DFT results

1. ZrGa3 in I4/mmm: GGA-PBEsol room-temperature resistivity 13 μΩ-cm
2. anti-NiAs-type niobium(III) nitride, +2% biaxial strain in the (0001) plane, other dimensions held: GGA-PBEsol room-temperature resistivity 17 μΩ-cm [observed: unstrained NbN (cubic, Fm-3m): resistivity = 58 μΩ cm]